Calculated properties

Formula, Space group, Functional, Remark, Result
CsPbLaO3, P21/m, r²SCAN+rVV10 shifted to the HSE06 gap, -, RI (long-wavelength limit) 2.09; optical permittivity ε_opt 4.35; real refractive index (589 nm) 2.16; birefringence in the long-wavelength limit 0.108; Δn at 589 nm 0.120; Abbe value 21
scheelite lutetium orthoniobate, I4_1/a, r2SCAN, -, DOS effective mass m_d* of the conduction band 4.9 m_0; conduction-band effective DOS at 300 K 2.7e+20 cm⁻³; CB1–CB2 separation 0.00 eV; effective hole mass 2.9 m_0; DOS effective mass m*_DOS (holes) 4.8 m_0; N_v at 300 K 2.6e+20 cm⁻³
RaNiF4, Cmc21, r²SCAN+U, -, E_above_hull 4 meV per atom; theoretical density 6.68 g/cc; energy of formation including the spin-orbit interaction -3.226 eV per atom
Mn2SiTa, Fm-3m, r2SCAN, -, K_0 258 GPa
Mg4Pt3Ag, R-3m, r2SCAN, -, ε_1 at 633 nm -12; imaginary part of the dielectric function at 633 nm 13
Cs3CmF6, P2_1/c, r2SCAN, -, magnitude of the Cm spin magnetic moment with spin-orbit coupling 6.19 μB; total spin moment (SOC included) 6.84 μB per formula unit
AgPt4Sn3Sr2, P-4m2, r2SCAN, -, "platinum 5d occupation number per atom 9.2; platinum 5d band centre (filled states only, Fermi level at zero) -3.20 eV; silver 4d occupation number per atom 9.8; silver 4d band centre (filled states only, Fermi level at zero) -4.65 eV; tin 5s occupation number per atom 1.5; tin 5s band centre (filled states only, Fermi level at zero) -7.82 eV"
CoRuTe4, P2_1/c, r2SCAN, "metallic, and in good metals electrons carry most of the heat", bulk modulus divided by modulus of rigidity 1.37; longitudinal sound velocity v_L 4.42 km/s; S-wave velocity V_S 2.68 km/s; mean acoustic wave velocity 2.97 km/s; θ_D 315 K; minimum lattice thermal conductivity 0.69 W m-1 K-1